Simulation summary

At the DFT (r2SCAN) level, a V_O–2H complex near the SiO₂/4H-SiC(112̄0) interface (0.6 Å deep in a-SiO₂, measured from interface 1) (remark: one site in one model; one charge is only metastable; the passivant doesn't stay bonded at the defect; a nearby site is lower; a lower state of another sort isn't counted; the defect moves or rebonds away from this site; the same calculation in HSE06 missed its lab check) shows a Fermi level above the 4H-SiC VBM at which charge states +2 and +1 have equal formation energy of -1.08 eV.